At the DFT-HSE06 level, ordered ReAs1.5P2.5 [P1] shows a CBM effective mass of 0.25 m_e.
According to DFT-HSE06, PbMg2ZnSeTe3 [Amm2] has a CBM effective mass of 0.23 m_e.